Simulation summary

DFT-r2SCAN run on Mo3MnB4 (Pmm2) finished: 4d-projected local density of states at the Fermi level per eV per molybdenum atom = 0.54, 3d-projected local density of states at the Fermi level per eV per manganese atom = 0.58, 2p-projected local density of states at the Fermi level per eV per boron atom = 0.074
r²SCAN+U shifted to the HSE06 gap run on CrHfSnO6 (P-31c) finished: long-wavelength limit of the optical refractive index n∞ = 2.33, electronic contribution to the dielectric constant = 5.44, optical constant n at 589 nm = 2.89, long-wavelength refractive-index anisotropy = 0.010, refractive-index anisotropy at 589 nm = 0.290, direct absorption onset at α = 1 μm⁻¹ = 2.17 eV